Computed values

r2SCAN molecular dynamics gives the recoil ejection of Ga from the surface of GaAs(100)-(2×2), ending in As-S pairs (out-of-plane outward kick to Ga, recoil energy 9.38 eV, surface bonds 3 Ga-As and 1 Ga-S, 1.50 Å below the highest atom, 1.28 nm² cell, T 0 K, one MD run) a rise of the Ga (at 224.17 fs) of 6.54 Å.